At the r²SCAN level, Cu<sub>3</sub>LiO<sub>4</sub> (Pm-3n, #223) shows a calculated density of 5.71 g/cm3, an energy relative to competing phases of 43 meV per atom, an E<sub>coh</sub> of 4.06 eV atom⁻¹ and a density of states at the Fermi level of 0.29 per eV per atom.
At the r²SCAN level, NaRhF6 (R-3) shows a calculated density of 3.52 g/cm3, an energy relative to competing phases of -40 meV per atom and an E<sub>coh</sub> of 3.47 eV atom⁻¹.
At the r²SCAN level, Na2(ClO4)F (Pnma) shows a calculated density of 2.39 g/cm3 and an E<sub>coh</sub> of 3.16 eV atom⁻¹.
According to r²SCAN, Fe3Al (P63/mmc) has a calculated density of 6.59 g/cm3, an energy relative to competing phases of 44 meV per atom, an E<sub>coh</sub> of 4.53 eV atom⁻¹ and a density of states at the Fermi level of 0.46 per eV per atom. Experimentally, Fe3Al (Fm-3m) has a density of 6.7 g/cm³.
At the r²SCAN level, Ca5IrCd4 (P-1) shows a calculated density of 5.01 g/cm3, an energy relative to competing phases of 42 meV per atom, an E<sub>coh</sub> of 2.53 eV atom⁻¹ and a density of states at the Fermi level of 0.66 per eV per atom.
At the r²SCAN+rVV10 level, NaZn<sub>2</sub>BO<sub>3</sub>Cl<sub>2</sub> (R32, #155) shows a calculated density of 2.75 g/cm3, an energy relative to competing phases of 43 meV per atom and an E<sub>coh</sub> of 4.43 eV atom⁻¹.
At the r²SCAN level, Co<sub>8</sub>Fe<sub>5</sub>Ge<sub>3</sub> (Pm-3m, #221) shows a calculated density of 8.67 g/cm3, an energy relative to competing phases of 5 meV per atom, an E<sub>coh</sub> of 4.75 eV atom⁻¹ and a density of states at the Fermi level of 0.19 per eV per atom.
At the r²SCAN level, InW<sub>2</sub>C (P6<sub>3</sub>/mmc, #194) shows a calculated density of 14.02 g/cm3, an energy relative to competing phases of 332 meV per atom, an E<sub>coh</sub> of 6.24 eV atom⁻¹ and a density of states at the Fermi level of 0.62 per eV per atom.